Computed values

Calculations on the (100) facet of BaPt2GeBi (P21/m) (19.1 Å thick layer) with GGA-PBEsol yield a work function of 3.67 eV. With GGA-PBEsol, we obtain for the Mg-La-Y compound Mg5La2Y (C2/m) a density of states within about 0.4 eV of the Fermi energy of 0.870 states/eV per atom. With HISS, we obtain for the (100) surface of Cs2NiBr5 (I4mm) (11.3 Å film) a valence band maximum below the vacuum level of 7.21 eV. With GGA-PBEsol, we obtain for Sc_Mn in full-Heusler MnRu2Sb (1 in every 8 substituted) a density of states within about 0.4 eV of the Fermi energy of 0.505 states/eV per atom, a spin polarization ratio near the Fermi energy of 88.32 %, a total magnetic moment per cell of 28.09 Bohr magnetons and a largest local spin magnetic moment μ_spin of 3.505 Bohr magnetons. With HSE, we obtain for K_i[0] in K3CuC4N4 (R3c) (48-atom supercell, elemental reference states) (remark: doubtful: it includes the strain energy of another functional's geometry) a defect formation enthalpy ΔHf of 2.23 eV. With r²SCAN, we obtain for the (001) facet of Ta-W compound Ta2W (I4/mmm) (19.5 Å thick layer) a work function of 4.00 eV. Calculations on P substituting for N in Nb8CN4 (P4/mmm) (25% P) with r²SCAN yield a density of states within about 0.4 eV of the Fermi energy of 0.614 states/eV per atom. Calculations on SnGeS2Se2 (P1) with BEEF-vdW yield an average electron effective mass of 0.39 m₀. With r2SCAN+SOC, we obtain for Pt_Sc[0] (site 2 of 3) in Sc-Pt-Ni compound Sc5PtNi4 (P4/mmm) (40-atom supercell, elemental reference states) (remark: doubtful: it includes the strain energy of another functional's geometry) a defect formation enthalpy ΔHf of -0.03 eV. Calculations on the (110) surface of NiAu2 (I4/mmm) (8.0 Å film) with r²SCAN (remark: doubtful) yield a density of states within about 0.2 eV of the Fermi energy of 1.197 states/eV per atom. Calculations on an atomically thin sheet of tin titanium niobium sulfide SnTiNb2S8 (Cm) (layer count 1) with optPBE-vdW yield a work function of 5.96 eV. Calculations on the (001) facet of Ni-Au-Cu compound NiAu6Cu5 (Immm) (6.0 Å thick layer) with r²SCAN yield a density of states within about 0.2 eV of the Fermi energy of 0.437 states/eV per atom.